At the DFT-HSE06 level, SrCaHf2O6 in I-42m (on the lattice of SrCaTi2O6) shows a calculated smallest direct gap of 6.104 eV.
According to TPSS, MnP-type NiGe (remark: doubtful: it includes the strain energy of another functional's geometry) has a formation energy from the elements of -0.3 eV/atom.
In the lab, SiO2 (P3221) shows a bulk modulus of 38 GPa (trigonal, polycrystal, 293 K). At the non-SCC DFTB (tight binding) level, low quartz (SiO2) shows a bulk modulus of 25 GPa.
At the DFT-PBEsol level, ordered Ta0.25Nb0.75Co2 in P3m1, trigonal (magnetic ordering: ferromagnetic) shows an a of 4.701 Å, a unit-cell parameter c of 7.645 Å, a density ρ of 10.57 g cm⁻³ and an average nearest-neighbor distance of 2.471 Å.